When transfer of PF$_3$ from adsorbed Ir(PF$_3$) to the Ir(111) surface, leaving an Ir adatom is calculated with harmonic transition-state theory on rev-vdW-DF2 (remark: this method missed its lab check on barriers), the log₁₀ of the forward rate constant k$_f$ (s⁻¹) at 200 °C is 6.2, the log₁₀ of the forward rate constant k$_f$ (s⁻¹) at 300 °C is 7.3, the log₁₀ of the forward rate constant k$_f$ (s⁻¹) at 400 °C is 8.0 and the log10 of the reverse reaction rate per site in s⁻¹ at unit coverages and 300 °C is 7.3.
When the dissociation step *Rh(CH$_2$CHCH$_2$)(CH$_2$CHCH) → *Rh(CH$_2$CHCH$_2$) + *CH$_2$CHCH on the (211) facet of Rh is calculated with harmonic transition-state theory on optB88-vdW//rev-vdW-DF2 (remark: the same calculation in rev-vdW-DF2 missed its lab check on barriers; the saddle has no imaginary mode on a rigid slab), the log₁₀ of the forward rate constant k$_f$ (s⁻¹) at 200 °C is 10.4, the log₁₀ of the forward rate constant k$_f$ (s⁻¹) at 300 °C is 10.8, the log₁₀ of the forward rate constant k$_f$ (s⁻¹) at 400 °C is 11.1 and the log10 of the reverse reaction rate per site in s⁻¹ at unit coverages and 300 °C is 10.2.
We ran harmonic transition-state theory on r2SCAN+rVV10//rev-vdW-DF2 on the elementary step CH$_3$CC* + * → CH$_3$* + C2* on Al-terminated RuAl(100) (remark: the same calculation in rev-vdW-DF2 missed its lab check on barriers) and found that its log₁₀ of the forward rate constant k$_f$ (s⁻¹) at 200 °C is 1.8, its log₁₀ of the forward rate constant k$_f$ (s⁻¹) at 300 °C is 3.8, its log₁₀ of the forward rate constant k$_f$ (s⁻¹) at 400 °C is 5.1 and its log10 of the reverse reaction rate per site in s⁻¹ at unit coverages and 300 °C is 3.6.
We ran harmonic transition-state theory on optB88-vdW//rev-vdW-DF2 on the reaction of adsorbed cyclo[C(CHCH$_2$)CCHCHCH] with adsorbed O to adsorbed cyclo[C(CHCH$_2$)CCCHCH] and OH on Ru(10-15) (remark: the same calculation in rev-vdW-DF2 missed its lab check on barriers; the barrier may be too low, as DFT didn't follow the whole path) and found that its log10 k$_{fwd}$ (s⁻¹ per site, unit coverages) at 200 °C is -4.3, its log10 k$_{fwd}$ (s⁻¹ per site, unit coverages) at 300 °C is -1.3, its log10 k$_{fwd}$ (s⁻¹ per site, unit coverages) at 400 °C is 0.9 and its log10 of the reverse reaction rate per site in s⁻¹ at unit coverages and 300 °C is 1.2.
When the reaction SiH3Cl* → SiH3* + Cl* on Si-terminated tetragonal MoSi2(112) precovered with 12.1 O per nm² (1.24 nm² cell) is calculated with harmonic transition-state theory on rev-vdW-DF2 (remark: this method missed its lab check on clean surfaces' barriers; the surface itself rearranges; the layer has a lower arrangement that the search missed; may include a further rebuilding of the surface), the log₁₀ of the forward rate constant k$_f$ (s⁻¹) at 200 °C is -0.6, the log₁₀ of the forward rate constant k$_f$ (s⁻¹) at 300 °C is 1.7, the log₁₀ of the forward rate constant k$_f$ (s⁻¹) at 400 °C is 3.3 and the log10 of the reverse reaction rate per site in s⁻¹ at unit coverages and 300 °C is 2.6.
When the dissociation of adsorbed CH$_3$CH$_2$CH$_2$CH$_3$ into adsorbed CH$_3$CH$_2$CH$_2$CH$_2$ and H on the N/Ti-terminated TiN(100) surface is calculated with harmonic transition-state theory on rev-vdW-DF2 (remark: this method missed its lab check on barriers), the log₁₀ of the forward rate constant k$_f$ (s⁻¹) at 200 °C is -2.9, the log₁₀ of the forward rate constant k$_f$ (s⁻¹) at 300 °C is -0.4, the log₁₀ of the forward rate constant k$_f$ (s⁻¹) at 400 °C is 1.4, the log10 of the reverse reaction rate per site in s⁻¹ at unit coverages and 300 °C is 8.8 and the reactive sticking coefficient at 300 °C (log10) is -12.6.
We ran harmonic transition-state theory on rev-vdW-DF2 on H loss from adsorbed MoO(NH)Cl$_2$ to give MoONCl$_2$* and H* on β-Mo$_2$N(001) with Mo/N termination (remark: this method missed its lab check on barriers) and found that its log₁₀ of the forward rate constant k$_f$ (s⁻¹) at 200 °C is 1.9, its log₁₀ of the forward rate constant k$_f$ (s⁻¹) at 300 °C is 3.8, its log₁₀ of the forward rate constant k$_f$ (s⁻¹) at 400 °C is 5.2 and its log10 of the reverse reaction rate per site in s⁻¹ at unit coverages and 300 °C is 3.4.
We ran harmonic transition-state theory on optB88-vdW//rev-vdW-DF2 on the reaction CNH2* → NH2* + C* on N-terminated ε-TaN(10-11) (remark: the same calculation in rev-vdW-DF2 missed its lab check on barriers) and found that its log₁₀ of the forward rate constant k$_f$ (s⁻¹) at 200 °C is 2.5, its log₁₀ of the forward rate constant k$_f$ (s⁻¹) at 300 °C is 4.4, its log₁₀ of the forward rate constant k$_f$ (s⁻¹) at 400 °C is 5.7 and its log10 of the reverse reaction rate per site in s⁻¹ at unit coverages and 300 °C is -2.5.